DFT results

a-InGaZnO$_4$ at a low density of 5.53 g/cm³, O atom (bonded to 1 In, 1 Ga and 2 Zn; 3.83 Å from the defect) at an O vacancy holding one H (charge -1; as H on metal; the missing O was bonded to 3 In and 1 Zn; nearest metals In at 1.7 Å, Zn at 2.0 Å, In at 2.5 Å, In at 2.7 Å and In at 2.8 Å) by LAK on r²SCAN geometries (remark: such values missed their lab check; a learned potential made the glass; it may ionize in a larger cell; metals trap two of the electrons, and in HSE06 such forms are almost never as stable as charge +1) => nuclear quadrupole coupling constant C_Q of ¹⁷O 2.08 MHz